First-principles data

Task: estimate the HSE06 result for CaSbS2I [C2/m, No. 12].
Answer: calculated Eg (direct) 1.92 eV, bandgap calculated with spin–orbit coupling (SOC) 1.64 eV and calculated Eg^dir (with SOC) 1.69 eV

Q: What does HSE06 give for KNa2Tl3Br6 [C2/m]?
A: The calculated Eg (direct) is 3.91 eV, the bandgap calculated with spin–orbit coupling (SOC) is 3.63 eV and the calculated Eg^dir (with SOC) is 3.70 eV.

Q: What does HSE06 give for KLaPdO3 [C2/m, No. 12]?
A: The calculated Eg (direct) is 2.56 eV and the bandgap calculated with spin–orbit coupling (SOC) is 2.18 eV.

Q: What does HSE06 give for InUS4 [P2/m, No. 10]?
A: The calculated Eg (direct) is 2.38 eV.